r2SCAN run on A-type La2O3, silicon–vacancy defect pair (Si_La–Vac_O), charge +2, at a 6-fold site of O, C1 but nearly Cs symmetry, local vibrational mode: the 3rd highest of 4, mostly of atoms other than the defect's Si finished: mode kinetic energy fraction on O at 1.68 Å from the defect's Si = 0.52, kinetic energy distribution (KED) fraction for the more strongly contributing of 2 O atoms located 1.65 Å from the defect Si = 0.14, mode kinetic energy fraction on O at 1.66 Å from the defect's Si = 0.13, mode kinetic energy fraction on O at 1.65 Å from the defect Si atom (lower value of 2 such neighbors) = 0.13, mode kinetic energy fraction on the defect Si = 0.08
rev-vdW-DF2 run on Rh(EtCp)(CO)2 adsorbed on Rh(111) precovered with 7.6 CO per nm², 1.57 nm² cell finished: Bader charge on the adsorbate (net) = 0.33 e, change in work function due to adsorption = -1.19 eV, highest harmonic wavenumber of the adsorbate = 3187 cm⁻¹
HISS run on O vacancy with added 2 H near the interface of amorphous Al2O3 on ZnO(11-20), 0.5 Å into the amorphous Al2O3 from interface 1 (remark: one site in one model; a lower structure may be missing; not checked against measurements) finished: passivation energy gain relative to 2 free H atoms (positive = bound), for charge +2 both with and without the added atoms = 5.20 eV, binding energy relative to 2 free H atoms (positive if bound), Fermi level at mid-gap of ZnO = 5.20 eV, energy gained on binding 2 isolated hydrogen atoms, Fermi level at the CBM of ZnO = 5.20 eV
RPBE//r2SCAN+rVV10 run on surface formed by adsorbing HBr on bare Cu2O(111) at an areal density of 0.8 nm⁻², reaction HBr(g) → HBr(surface, split or whole), 1.24 nm² cell (remark: not checked against measurements; a rebuilt layer, which a real surface needn't reach; its electronic state is in doubt) finished: mean ΔE_rxn from zero up to this coverage = -2.19 eV
optB88-vdW on rev-vdW-DF2 geometries run on bare tetragonal SrTiO3(001), TiO2-ended, ordered monolayer of the sulfonic acid C4H10O3S (R-SO3H → RSO3* + H*, R = butyl, H* on a surface anion), 4.95 molecules per nm², 3 per cell (remark: not checked against measurements) finished: reaction energy per molecule relative to the uncoated surface and gas-phase molecules (negative = favorable) = -2.55 eV
DD-r2SCAN run on cubic Sc2O3 (Ia-3, #206), aluminum–nitrogen defect pair (Al_Sc–N_O), in its lowest form at each charge (remark: the pair may not be bound; not checked against measurements) finished: relaxation volume in charge state -1 with the Fermi level at the valence band maximum = -4.8 Å3, relaxation volume at charge -1, Fermi level at the bottom of the conduction band = -6.1 Å3, min. slope of formation energy vs. (001) biaxial tensile strain across orientational variants of the defect, q = -1, E_F = VBM = 62 meV/%, maximum dE_f/dε over defect orientations for biaxial tensile strain in the (001) plane, q = -1, E_F at the VBM = 67 meV/%, lowest slope of formation energy vs. tensile strain among defect orientations, uniaxial stress along [110], charge -1, Fermi level at the valence band maximum = 8 meV/%, strain coefficient of the formation energy (tension positive) for uniaxial loading along [110] with free lateral relaxation, most positive over orientations, charge -1, Fermi level at E_V = 41 meV/%
HISS + one-dimensional multiphonon theory with HSE06 coupling run on α-quartz SiO2 (P3_221, #154), gallium–zirconium defect pair (Ga_Si–Zr_Si), net spin 2 μB at charge +1 and 1 μB at charge 0, in a metastable form at charge +1 (remark: the same atoms are lower as another defect; from an extrapolated curve; such values missed their lab check badly, and real capture can be far faster) finished: direct multiphonon hole capture cross-section at 300 K, charge state 0 = 1.6e-15 cm²
DD-PBE0 on HSE06 geometries run on AlN, lithium–titanium defect pair (Li_Al–Ti_Al), charge -2, spin 1/2, about Cs symmetry, nucleus: Ti with 4 N at 1.86 to 2.16 Å, part of the defect and with the most spin (remark: transition-metal guests' couplings missed their lab check; much of the isotropic part may be the PAW potential's error; the orbital term is left out, and may be large) finished: isotropic hyperfine parameter a for ⁴⁷Ti = 41.5 MHz
HSE06-D3(BJ) on r2SCAN+rVV10 geometries run on antiparallel bilayer of GaSe-type AlSe on PtSe2 midway between AbC AccA and AbC BaaB stacking, sites lettered from the bottom, anions in capitals, strained to a common lattice (remark: not checked against measurements) finished: Δφ (electrostatic potential in vacuum, above minus below) = 132.8 mV
HSE06 ΔSCF on r2SCAN+rVV10 geometries run on amorphous InGaZnO4 bearing 6.9 OH groups per square nanometer, surface O atom (bonded to Ga, and to Sn of the adsorbate; 0.7 Å above the adsorbate-free surface's top heavy atom) beside the adsorbed product of the step O-H* + O-Sn(NMe2)3* → (O)2Sn(NMe2)2* + HNMe2 (earlier: Sn(NMe2)4 binds at O-H and loses NMe2 as HNMe2), coverage 0.86 per nm² (remark: its lab check passed, but had no case like this; one small patch, and a learned potential made the glass; the surface is metastable, as it has a lower form; the product may have lower forms) finished: BE(O 1s) relative to E_vac of the surface prior to adsorption (single-line experimental calibration) = 534.68 eV, O 1s CLS relative to the substrate component = 0.15 eV
PW6B95-D3(BJ)//ωB97X-D3(BJ) run on the gas-phase protolysis AlH(CH3)2 + (CH3)3CNH2 → Al((CH3)3CNH)(CH3)2 + H2 finished: enthalpy change from reactants to products at 298 K = -85.8 kJ mol⁻¹
ωB97M-V/C-PCM//B3LYP-D4 run on Sn–N bond breaking by HF2⁻(aq) in the Sn(OH)3-NHSn(OH)3 cluster model of an oxidized Sn nitride surface, 3 further explicit waters, etchant at 1 mol/L, a path on which the metal first binds the new group (remark: this method missed its lab check; includes the metal's uptake of water; the metal may hold too few waters; forms with a further bridge, which can be much lower, were left out) finished: Gibbs free energy ΔG at 25 °C of the second transition state, in which the Sn–F bond forms and hydrogen is transferred, referenced to infinitely separated reactants = -114.3 kJ mol⁻¹, ΔG(separated reactants → Int2) at 25 °C, with the bond still intact and a new ligand other than water on the metal = -174.7 kJ mol⁻¹
HSE06 on r2SCAN geometries run on 3C-SiC:Se (F-43m, 1.56% of C sites, [Se] = 7.6×10²⁰ cm⁻³), periodic array of neutral dopants, at the undoped r2SCAN lattice, no spin-orbit coupling (remark: not checked against measurements) finished: dopant-induced shift of the lowest CBM sublevel = -0.474 eV, spectral weight of the lowest sublevel of the split CBM = 32 %, doping-induced shift of the second-lowest level of the split conduction band edge = -0.013 eV, spectral weight of the second-lowest CBM-derived level = 66 %
rev-vdW-DF2//r2SCAN+rVV10 run on amorphous Si3N4 terminated with 4.3 F atoms and 4.3 NH groups per nm², etch step (*N)3SiF + HF(g) + HF(g) → (*N)2SiF2 + *NH + HF(g) (HF breaking the Si-N back bond, with a second HF as the proton's relay), at the Si that starts bonded to F at 1.58, N at 1.73, N at 1.77 and N at 1.80 Å, whose 1.80 Å bond breaks, 1.16 nm² cell (remark: r2SCAN+rVV10 missed its lab check on barriers; a lower path may exist; its edge-sharing tetrahedra may be unusually reactive; one patch of a glass that a learned potential made; one site of one small amorphous model; the surface is metastable, as it has a lower form) finished: barrier height ΔE‡ above the adsorbed pre-reaction complex = 1.34 eV, barrier height relative to the separated reactants = 0.24 eV, energy barrier for the back reaction from the adsorbed product complex = 2.69 eV
LAK on r2SCAN geometries run on amorphous multicomponent oxide with In, Ga and Zn cations in a mole ratio of 5:1:6, Zn atom (neighbours O at 1.92, 1.94, 1.96 and 2.10 Å; nearest metal Zn at 3.05 Å; 1.87 Å from the defect) at an O vacancy (charge +2; the missing O was bonded to 1 In, 1 Ga and 2 Zn; nearest metals Zn at 1.9 Å, Zn at 2.2 Å, Ga at 2.4 Å, In at 2.6 Å and Zn at 3.1 Å) (remark: such values missed their lab check; a learned potential made the glass; the sign means little, as η is near 1) finished: ⁶⁷Zn NMR quadrupolar coupling parameter C_Q = 17.2 MHz, quadrupolar asymmetry = 0.99
r2SCAN with HSE06 band edges run on zircon-type ZrSiO4, platinum-on-silicon substitution (Pt_Si) (remark: spin-orbit coupling matters here, and is left out; less sure for a partly filled d or f shell; an unsure finite-size correction; a charge may not be stable; the host's gap may be too narrow) finished: transition level (3-/4-) above E_v = 4.85 eV, transition level (3-/4-) below E_c = 1.60 eV
PBEsol ΔSCF on r2SCAN+rVV10 geometries run on H-terminated Si(100)-(2×1) (one H per dimer atom), Sb atom (in Cl2Sb; bonded to 2 Cl, and to Si of the surface) of the adsorbed product of the step Si-H* + SbCl3 → Si-SbCl2* + HCl, coverage 0.85 per nm² (remark: its lab check passed, but had no case like this; its calibration, in a metal, may not carry over; the product may have lower forms; less sure, as electrons probably drifted into a level that the hole pulls down) finished: BE(Sb 3d5/2) relative to E_vac of the surface prior to adsorption (single-line experimental calibration) = 534.57 eV
r2SCAN run on MgZnO2:Sb (space group Pmc2₁) with Sb substituting 6.25% of Zn, [Sb_Zn] = 1.3×10²¹ cm⁻³, ordered alloy, periodic array of neutral dopants, at the undoped r2SCAN lattice, site symmetry m (remark: not checked against measurements; another form is close in energy, and other methods may prefer it) finished: average Sb nearest-neighbor distance = 2.188 Å, shortest Sb nearest-neighbor distance = 2.028 Å, longest Sb nearest-neighbor bond length = 2.660 Å, Sb off-centering distance = 0.11 Å, average first-shell distance around the replaced atom in the undoped lattice = 1.982 Å, mean stress-free linear lattice strain = 0.606 %
RPBE//rev-vdW-DF2 run on splitting of adsorbed H2 into 2 adsorbed hydrogen atoms on the molybdenum (110) surface carrying 12.5 CO species per square nanometer, 1.12 nm² cell (remark: not checked against measurements) finished: reaction energy E_rxn, non-interacting separate adsorbates = -0.25 eV
TASK on r2SCAN geometries run on P63mc ZnO containing 2.6×10²¹ cm⁻³ of Mn_Zn substitutional defects (6.25% of Zn sites), periodic array of neutral dopants, at the undoped r2SCAN lattice, no spin-orbit coupling (remark: not checked against measurements; the valence band edge is ill-defined) finished: majority-spin Mn d level center in the VB relative to the VBM = -0.17 eV, bottom of the majority-spin Mn d level in the valence band (above the valence band edge) = -0.27 eV, maximum energy of the majority-spin Mn d level in the valence band, relative to the valence band maximum = -0.04 eV, percentage filling of the majority-spin Mn-d level within the valence band = 100 %, share on Mn of the majority-spin Mn d level in the valence band = 54 %
HSE06 run on HfZrO4 (Pc, #7), lanthanum–vacancy defect pair (La_Hf–Vac_O), polar orthorhombic phase, Hf and Zr in alternate (001) planes, charge 0, spin 1/2, on the O site with 2 Hf and 1 Zr at a mean 2.11 Å, about C1 symmetry, nucleus: Zr with 7 O at 2.04 to 2.27 Å, 3.53 Å from the atom with the most spin (remark: the isotropic part is numerically unsure by about 3 MHz; the isotropic part lacks core polarization) finished: ⁹¹Zr hyperfine interaction tensor eigenvalue closest to zero = -13.1 MHz, ⁹¹Zr principal hyperfine coupling constant of intermediate magnitude = -14.1 MHz, largest-magnitude principal value of the ⁹¹Zr hyperfine tensor = -15.6 MHz
transition-state theory on HSE06-D3(BJ)//r2SCAN+rVV10 with a ωB97M-V cluster correction run on H-covered 4H-SiC(0001) with one adatom bound to each topmost Si, etch step (*C)3Si• + CH3F(g) → (*C)3SiF + CH3(g) (the dangling bond taking F from CH3F), 0.98 nm² cell (remark: r2SCAN+rVV10 missed its lab check on barriers; a barrierless path may exist; on the hexagonally stacked one of this polytype's two terraces; semilocal DFT tends to lower or remove radicals' barriers) finished: log10 of the elementary-step rate per free surface site in s⁻¹ from the gas at p = 1 Torr and T = 25 °C = -6.6, log10 of the elementary-step rate per free surface site in s⁻¹ from the gas at p = 1 Torr and T = 250 °C = -2.1, log10 of the elementary-step rate per free surface site in s⁻¹ from the gas at p = 1 Torr and T = 600 °C = 0.5, log10(k/s⁻¹) for barrier crossing from the adsorbed state at 25 °C = 0.6
RPBE//r2SCAN+rVV10 run on O-covered InP(110) at a coverage of 16.3 O atoms/nm², starting from the clean surface, 1.47 nm² cell (remark: a rebuilt layer, which a real surface needn't reach; r2SCAN+rVV10 missed its lab check on level shifts) finished: shift of the vacuum level from the unmodified surface, relative to the potential deep in the slab = 1.20 eV
DD-PBE0 on HSE06 geometries run on rutile SnO2, scandium-on-tin substitution (Sc_Sn), charge 0, spin 1/2, about Cs symmetry finished: net spin magnetization summed over all O sites = 1.02 electrons, net spin magnetization summed over all Sc sites = -0.01 electrons, net spin magnetization summed over all Sn sites = -0.01 electrons